We ran HSE06 on r²SCAN+rVV10 geometries on a free-standing (100) film of 6 cation layers cut from polar orthorhombic (Pca21) HfO2 (polar axis c, in-plane lattice relaxed, with areas as cut, bare) (remark: not checked against measurements; the film left that phase as it relaxed, and what it became depends on the search; the k-mesh can miss a band edge) and found that its ionisation energy (mean of both faces) is 9.26 eV, its electron affinity referenced to the mean vacuum level of the two surfaces is 3.41 eV and its calculated band gap Eg (counting any surface states) is 5.85 eV.
We ran one-shot HSE06 on r²SCAN+rVV10 orbitals and geometries on a slab model of the antipolar orthorhombic Pbca ZrO2 (011) surface (free-standing, 8 cation layers) (indexed on a 10.1 × 5.3 × 5.1 Å cell, with 6 H2O taken up on each face per 74 Å² cell) (remark: not checked against measurements; sensitive to the arrangement of H; the k-mesh can miss a band edge) and found that its ionisation energy (mean of both faces) is 6.72 eV, its electron affinity referenced to the mean vacuum level of the two surfaces is 1.25 eV and its calculated band gap Eg (counting any surface states) is 5.48 eV.
We ran one-shot HSE06 on r²SCAN+rVV10 orbitals and geometries on a slab model of the orthorhombic Pca21 Hf0.5Zr0.5O2 (001) surface (free-standing, 8 cation layers) (polar axis c, Hf and Zr in alternate planes, with 1 × (F⁻ added on the positive face and O replaced by F on the negative face) per 26 Å² cell) (remark: not checked against measurements; the k-mesh can miss a band edge) and found that its ionization energy (IE) of the surface toward which the polarization points is 7.34 eV, its ionization energy of the negative polar surface is 8.11 eV, its electron affinity χ of the positively poled surface is 2.21 eV, its EA of the negatively polarized surface is 2.98 eV and its calculated band gap Eg (counting any surface states) is 5.13 eV.